First-principles data

Within r²SCAN+rVV10, CsCeSeS (P-6m2) is found to have a first-neighbor distance r(Ce–S) of 2.90 Å, a first-neighbor distance r(Ce–Se) of 2.99 Å, a first-neighbor distance r(Cs–S) of 3.53 Å and a first-neighbor distance r(Cs–Se) of 3.58 Å.